First-principles data

## (101)-oriented PdNb surface (P4/mmm), 6.9 Å slab
r2SCAN results
average nearest-neighbor distance: 2.757 Å
height difference between the highest and lowest nuclei in the film: 4.588 Å
minimum nearest-neighbour distance: 2.733 Å

## (100)-oriented Ba2HgAsBi surface (Cmc21), 9.5 Å slab
PBEsol results
average nearest-neighbor distance: 2.933 Å
height difference between the highest and lowest nuclei in the film: 7.416 Å
minimum nearest-neighbour distance: 2.627 Å

## (110)-oriented Al2ScLa surface (P4/mmm), 10.0 Å slab
r2SCAN results
average nearest-neighbor distance: 3.005 Å
height difference between the highest and lowest nuclei in the film: 8.212 Å
minimum nearest-neighbour distance: 2.894 Å

## (010)-oriented Cu9Ag surface (C2/m), 7.2 Å slab
r2SCAN results
average nearest-neighbor distance: 2.482 Å
height difference between the highest and lowest nuclei in the film: 5.838 Å
minimum nearest-neighbour distance: 2.445 Å

## (10-10)-oriented ZnRuLa surface (P-62m), 12.0 Å slab
r2SCAN results
average nearest-neighbor distance: 2.657 Å
height difference between the highest and lowest nuclei in the film: 11.15 Å
minimum nearest-neighbour distance: 2.568 Å

## (100)-oriented Ag3AsS4 surface (Pmn21), 7.7 Å slab
HSE06 results
average nearest-neighbor distance: 2.291 Å
height difference between the highest and lowest nuclei in the film: 7.595 Å
minimum nearest-neighbour distance: 2.142 Å

## Ta6Mo5Co (Immm), (001) surface, 13.5 Å film
r2SCAN results
average nearest-neighbor distance: 2.699 Å
height difference between the highest and lowest nuclei in the film: 11.27 Å
minimum nearest-neighbour distance: 2.635 Å

## (0001)-oriented Mn3Cr2V4 surface (P-3m1), 14.9 Å slab
r2SCAN results
average nearest-neighbor distance: 2.370 Å
height difference between the highest and lowest nuclei in the film: 13.54 Å
minimum nearest-neighbour distance: 2.184 Å

## (100)-oriented Au5Ni surface (C2/m), 17.5 Å slab
r2SCAN results
average nearest-neighbor distance: 2.692 Å
height difference between the highest and lowest nuclei in the film: 16.15 Å
minimum nearest-neighbour distance: 2.625 Å

## Ti2Rh3 (I4/mmm), (001) surface, 7.5 Å film
r2SCAN results
average nearest-neighbor distance: 2.555 Å
height difference between the highest and lowest nuclei in the film: 5.615 Å
minimum nearest-neighbour distance: 2.514 Å

## (11-20)-oriented ZnCu2PdY4 surface (R-3m), 7.3 Å slab
r2SCAN results
average nearest-neighbor distance: 2.912 Å
height difference between the highest and lowest nuclei in the film: 4.979 Å
minimum nearest-neighbour distance: 2.793 Å

## (110)-oriented Bi2In3Ba surface (C2/m), 15.9 Å slab
PBEsol results
average nearest-neighbor distance: 3.099 Å
height difference between the highest and lowest nuclei in the film: 14.87 Å
minimum nearest-neighbour distance: 2.919 Å

## (11-20)-oriented CuMg2Ca2 surface (R-3m), 7.8 Å slab
r2SCAN results
average nearest-neighbor distance: 2.792 Å
height difference between the highest and lowest nuclei in the film: 5.309 Å
minimum nearest-neighbour distance: 2.648 Å

## SrMgGa4 (P6/mmm), (11-20) surface, 9.1 Å film
r2SCAN results
average nearest-neighbor distance: 2.797 Å
height difference between the highest and lowest nuclei in the film: 6.892 Å
minimum nearest-neighbour distance: 2.612 Å

## (110)-oriented AlWNbTi surface (F-43m), 4.5 Å slab
r2SCAN results
average nearest-neighbor distance: 2.647 Å
height difference between the highest and lowest nuclei in the film: 2.537 Å
minimum nearest-neighbour distance: 2.615 Å

## TiNbMo4Ru2 (R-3m), (11-20) surface, 11.0 Å film
r2SCAN results
average nearest-neighbor distance: 2.620 Å
height difference between the highest and lowest nuclei in the film: 8.976 Å
minimum nearest-neighbour distance: 2.543 Å

## (311)-oriented fluorite-type Sn2Pt surface, 3.9 Å slab
r2SCAN results
average nearest-neighbor distance: 2.600 Å
height difference between the highest and lowest nuclei in the film: 3.334 Å
minimum nearest-neighbour distance: 2.600 Å

## CoCdOS, slab model of the (100) surface, about 11 Å thick, orientation given in the ordered crystal's axes, with calcium in place of the outermost cadmium
PBEsol results
average nearest-neighbor distance: 2.131 Å
vertical height h between the lowest and highest atoms: 10.13 Å
distance from a substituted site to the nearest host atom in the film: 2.219 Å

## (110)-oriented Al3AuRu2 surface (P4/mmm), 10.9 Å slab
r2SCAN results
average nearest-neighbor distance: 2.542 Å
height difference between the highest and lowest nuclei in the film: 8.963 Å
minimum nearest-neighbour distance: 2.447 Å

## (110)-oriented CaNaP surface (F-43m), 14.2 Å slab
HSE06 results
average nearest-neighbor distance: 2.873 Å
height difference between the highest and lowest nuclei in the film: 12.28 Å
minimum nearest-neighbour distance: 2.796 Å

## (0001)-oriented CuCo2Sc4 surface (R-3m), 7.0 Å slab
r2SCAN results
average nearest-neighbor distance: 2.678 Å
height difference between the highest and lowest nuclei in the film: 5.470 Å
minimum nearest-neighbour distance: 2.636 Å

## Sn2PtSe6 (R-3), sheet, 1 layer
r²SCAN+rVV10 results
average nearest-neighbor distance: 2.557 Å
vertical height h between the lowest and highest atoms: 2.988 Å
cell parameter a: 6.529 Å

## (11-20)-oriented ordered InP0.8As0.2 surface (R-3m), 7.7 Å slab
r2SCAN results
average nearest-neighbor distance: 2.622 Å
height difference between the highest and lowest nuclei in the film: 6.190 Å
minimum nearest-neighbour distance: 2.604 Å

## (100)-oriented TaTiScO6 surface (P42nm), 9.4 Å slab
r2SCAN results
average nearest-neighbor distance: 1.906 Å
height difference between the highest and lowest nuclei in the film: 9.180 Å
minimum nearest-neighbour distance: 1.762 Å